First-principles data

crystal; symmetry; functional; result
Cs2HgMnCl6; Fm-3m; r2SCAN+U+rVV10; m_e* 0.32 m_e
Ba2ZnNbO6; Fm-3m; r2SCAN; "spectral reflectance R(λ) at 450 nm 9 %; spectral reflectance R(λ) at 550 nm 5 %; spectral reflectance R(λ) at 633 nm 1 %; spectral reflectance R(λ) at 650 nm 1 %"